Calculated properties

compound, method, remark, result
one Cl2 molecule on free-standing monolayer h-BN with a four-atom hole (one N and its three neighbours) whose 6 rim atoms are replaced by O, transition-state theory on HSE06-D3(BJ) on r²SCAN+rVV10 geometries, "not checked against measurements; rough, by a factor of ten or more; no tunnelling", log10 of the permeation rate per pore in s⁻¹ from the gas at 1 bar and 25 °C -24.6; log10 of the permeation rate per pore in s⁻¹ from the gas at 1 bar and 400 °C -8.3
"isolated HCl molecule on unsupported graphene with a V_6 pore (one hexagon removed) terminated by 6 H atoms, one per edge atom", transition-state theory on rev-vdW-DF2 on r²SCAN+rVV10 geometries, "not checked against measurements; rough, by a factor of ten or more; no tunnelling", log10 of the permeation rate per pore in s⁻¹ from the gas at 1 bar and 25 °C -34.1; log10 of the permeation rate per pore in s⁻¹ from the gas at 1 bar and 400 °C -12.5
defect-free freestanding graphene with one Kr atom on it, transition-state theory on HSE06-D3(BJ) on r²SCAN+rVV10 geometries, "not checked against measurements; bonds of the sheet break open; rough, by a factor of ten or more; no tunnelling", log10 of the permeation rate per pore in s⁻¹ from the gas at 1 bar and 25 °C -336.0; log10 of the permeation rate per pore in s⁻¹ from the gas at 1 bar and 400 °C -145.8
"single hydrogen atom on a perfect, unsupported monolayer of hexagonal BN", transition-state theory on r²SCAN+rVV10, "not checked against measurements; bonds of the sheet break open; the atom probably desorbs more easily than it passes; rough, by a factor of ten or more; no tunnelling", "log10 of the rate constant in s⁻¹ for crossing the barrier through the sheet from the landing site at 25 °C -42.1; log10 of the prefactor for crossing the barrier through the sheet in s⁻¹ (from where it lands, 25 °C) 8.2; log10 of the rate constant in s⁻¹ for crossing the barrier through the sheet from the landing site at 400 °C -12.4; log10 of the prefactor for crossing the barrier through the sheet in s⁻¹ (from where it lands, 400 °C) 9.9"
single O atom interacting with a perfect free-standing monolayer of 1H-MoS₂, transition-state theory on rev-vdW-DF2 on r²SCAN+rVV10 geometries, "not checked against measurements; bonds of the sheet break open; rough, by a factor of ten or more; no tunnelling", log10 of the rate constant in s⁻¹ for crossing the barrier through the sheet from the landing site at 25 °C -40.2; log10 of the rate constant in s⁻¹ for crossing the barrier through the sheet from the landing site at 400 °C -10.8
one He atom on free-standing monolayer 1T-HfS2 with one S vacancy in the upper face, transition-state theory on HSE06-D3(BJ) on r²SCAN+rVV10 geometries, "not checked against measurements; rough, by a factor of ten or more; no tunnelling", log10 of the permeation rate per pore in s⁻¹ from the gas at 1 bar and 25 °C -31.7; log10 of the permeation rate per pore in s⁻¹ from the gas at 1 bar and 400 °C -10.3
one F atom on free-standing monolayer h-BN with a single B vacancy, transition-state theory on HSE06-D3(BJ) on r²SCAN+rVV10 geometries, "not checked against measurements; only between two bound sites, not for getting free; leaving the opening costs more; rough, by a factor of ten or more; no tunnelling", log10 of the rate constant in s⁻¹ for crossing the barrier through the sheet from the landing site at 25 °C -3.2; log10 of the rate constant in s⁻¹ for crossing the barrier through the sheet from the landing site at 400 °C 5.6
one Ne atom on free-standing monolayer 1T-HfS2 with one S vacancy in the upper face, transition-state theory on r²SCAN+rVV10, "not checked against measurements; rough, by a factor of ten or more; no tunnelling", "log10 of the permeation rate per pore in s⁻¹ from the gas at 1 bar and 25 °C -53.9; per-pore permeation prefactor as log₁₀(A/s⁻¹), from the free gas at 25 °C and 1 bar 5.6; log10 of the permeation rate per pore in s⁻¹ from the gas at 1 bar and 400 °C -20.5; per-pore permeation prefactor as log₁₀(A/s⁻¹), from the free gas at 400 °C and 1 bar 5.8"
one He atom on free-standing graphene with a ten-atom hole (two fused rings) whose 8 rim atoms each carry one H, transition-state theory on rev-vdW-DF2 on r²SCAN+rVV10 geometries, "not checked against measurements; rough, by a factor of ten or more; no tunnelling", log10 of the permeation rate per pore in s⁻¹ from the gas at 1 bar and 25 °C 5.9; log10 of the permeation rate per pore in s⁻¹ from the gas at 1 bar and 400 °C 6.9
"one Xe atom on freestanding N-doped porous graphene (one C₆ ring removed, N substituting for the 6 rim atoms)", transition-state theory on rev-vdW-DF2 on r²SCAN+rVV10 geometries, "not checked against measurements; rough, by a factor of ten or more; no tunnelling", log10 of the permeation rate per pore in s⁻¹ from the gas at 1 bar and 25 °C -29.1; log10 of the permeation rate per pore in s⁻¹ from the gas at 1 bar and 400 °C -9.7
one neon atom on free-standing single-layer hexagonal BN containing a single boron vacancy, transition-state theory on HSE06-D3(BJ) on r²SCAN+rVV10 geometries, "not checked against measurements; rough, by a factor of ten or more; no tunnelling", log10 of the permeation rate per pore in s⁻¹ from the gas at 1 bar and 25 °C -46.7; log10 of the permeation rate per pore in s⁻¹ from the gas at 1 bar and 400 °C -17.3
one Ne atom on free-standing pristine monolayer 1T-PtSe2, transition-state theory on rev-vdW-DF2 on r²SCAN+rVV10 geometries, "not checked against measurements; bonds of the sheet break open; may not be converged; rough, by a factor of ten or more; no tunnelling", log10 of the permeation rate per pore in s⁻¹ from the gas at 1 bar and 25 °C -85.0; log10 of the permeation rate per pore in s⁻¹ from the gas at 1 bar and 400 °C -34.1
S/SiO₂ (one atom on a pristine free-standing hexagonal bilayer), transition-state theory on rev-vdW-DF2 on r²SCAN+rVV10 geometries, "not checked against measurements; the atom probably desorbs more easily than it passes; rough, by a factor of ten or more; no tunnelling", log10 of the rate constant in s⁻¹ for crossing the barrier through the sheet from the landing site at 25 °C 1.6; log10 of the rate constant in s⁻¹ for crossing the barrier through the sheet from the landing site at 400 °C 6.8
one F atom on free-standing monolayer 1H-MoS2 with O in place of one S of the upper face, transition-state theory on rev-vdW-DF2 on r²SCAN+rVV10 geometries, "not checked against measurements; the atom probably desorbs more easily than it passes; rough, by a factor of ten or more; no tunnelling", "log10 of the rate of crossing the barrier through the sheet in s⁻¹ (from where it lands from above, 25 °C) -39.3; log10 of the rate of crossing the barrier through the sheet in s⁻¹ (from where it lands from above, 400 °C) -10.7"
one H2 molecule on free-standing pristine monolayer InSe, transition-state theory on HSE06-D3(BJ) on r²SCAN+rVV10 geometries, "not checked against measurements; rough, by a factor of ten or more; no tunnelling", log10 of the permeation rate per pore in s⁻¹ from the gas at 1 bar and 25 °C -21.9; log10 of the permeation rate per pore in s⁻¹ from the gas at 1 bar and 400 °C -5.7
single H₂S molecule on pristine free-standing 2D SiO₂ (hexagonal bilayer), transition-state theory on rev-vdW-DF2 on r²SCAN+rVV10 geometries, "not checked against measurements; rough, by a factor of ten or more; no tunnelling", log10 of the permeation rate per pore in s⁻¹ from the gas at 1 bar and 25 °C -31.4; log10 of the permeation rate per pore in s⁻¹ from the gas at 1 bar and 400 °C -11.6
one He atom on free-standing monolayer h-BN with a four-atom hole (one N and its three neighbours) whose 6 rim atoms each carry one H, transition-state theory on r²SCAN+rVV10, "not checked against measurements; rough, by a factor of ten or more; no tunnelling", "log10 of the permeation rate per pore in s⁻¹ from the gas at 1 bar and 25 °C 2.9; per-pore permeation prefactor as log₁₀(A/s⁻¹), from the free gas at 25 °C and 1 bar 6.7; log10 of the permeation rate per pore in s⁻¹ from the gas at 1 bar and 400 °C 5.3; per-pore permeation prefactor as log₁₀(A/s⁻¹), from the free gas at 400 °C and 1 bar 7.0"
one Ne atom on free-standing graphene with a 21.8° tilt boundary of pentagons and heptagons, transition-state theory on rev-vdW-DF2 on r²SCAN+rVV10 geometries, "not checked against measurements; rough, by a factor of ten or more; no tunnelling", log10 of the permeation rate per pore in s⁻¹ from the gas at 1 bar and 25 °C -207.4; log10 of the permeation rate per pore in s⁻¹ from the gas at 1 bar and 400 °C -88.8
"one Cl atom on freestanding N-doped porous graphene (one C₆ ring removed, N substituting for the 6 rim atoms)", transition-state theory on rev-vdW-DF2 on r²SCAN+rVV10 geometries, "not checked against measurements; rough, by a factor of ten or more; no tunnelling", log10 of the rate constant in s⁻¹ for crossing the barrier through the sheet from the landing site at 25 °C 1.9; log10 of the rate constant in s⁻¹ for crossing the barrier through the sheet from the landing site at 400 °C 7.5
single Ne atom on a freestanding 1H-MoS₂ monolayer with one S vacancy in the top surface, transition-state theory on HSE06-D3(BJ) on r²SCAN+rVV10 geometries, "not checked against measurements; rough, by a factor of ten or more; no tunnelling", log10 of the permeation rate per pore in s⁻¹ from the gas at 1 bar and 25 °C -135.0; log10 of the permeation rate per pore in s⁻¹ from the gas at 1 bar and 400 °C -56.5
one Ar atom on free-standing graphene with a 21.8° tilt boundary of pentagons and heptagons, transition-state theory on HSE06-D3(BJ) on r²SCAN+rVV10 geometries, "not checked against measurements; bonds of the sheet break open; rough, by a factor of ten or more; no tunnelling", log10 of the permeation rate per pore in s⁻¹ from the gas at 1 bar and 25 °C -260.9; log10 of the permeation rate per pore in s⁻¹ from the gas at 1 bar and 400 °C -112.5
"single phosphorus atom on a perfect, unsupported monolayer of hexagonal BN", transition-state theory on r²SCAN+rVV10, "not checked against measurements; bonds of the sheet break open; the guest pulls one of the sheet's atoms from its place; the atom probably desorbs more easily than it passes; assumes that the spin changes freely; rough, by a factor of ten or more; no tunnelling", "log10 of the rate constant in s⁻¹ for crossing the barrier through the sheet from the landing site at 25 °C -90.0; log10 of the prefactor for crossing the barrier through the sheet in s⁻¹ (from where it lands, 25 °C) 9.7; log10 of the rate constant in s⁻¹ for crossing the barrier through the sheet from the landing site at 400 °C -34.2; log10 of the prefactor for crossing the barrier through the sheet in s⁻¹ (from where it lands, 400 °C) 9.9"
one C atom on free-standing monolayer 1H-WS2 with one S vacancy in the upper face, transition-state theory on HSE06-D3(BJ) on r²SCAN+rVV10 geometries, "not checked against measurements; bonds of the sheet break open; only between two bound sites, not for getting free; rough, by a factor of ten or more; no tunnelling", "log10 of the rate of crossing the barrier through the sheet in s⁻¹ (from where it lands from above, 25 °C) -76.3; log10 of the rate of crossing the barrier through the sheet in s⁻¹ (from where it lands from above, 400 °C) -26.5"